[r2SCAN+rVV10] S2Cl2 in Fdd2: calculated energy gap = 2.43 eV
[r2SCAN+rVV10] Cs₄FeS₅ in #65: magnetic moment per atom = 0.00 μ_B/atom
[r2SCAN+rVV10] Cs₂CoSe₂ in #72: calculated energy gap = 1.51 eV
[r2SCAN+U] LiCrGeO₄ in #115: E_form = -2.21 eV per atom
[r2SCAN+rVV10] Ba₃Ac₂Sb₂Se₃ in #160: density ρ = 5.97 g/cc, decomposition energy ΔEd (compound minus competing phases) = 45 meV per atom, cohesive energy = 4.80 eV per atom
[r2SCAN+D4] CHONS in #2: volume per atom = 12.9 Å³ per atom
[DFT-HSE06] TbMoO4Cl in C2/m (remark: 4f levels left out): calculated lowest direct bandgap = 4.24 eV
[DFT-r2SCAN] CsMnF₄ in #127: E_form = -3.01 eV per atom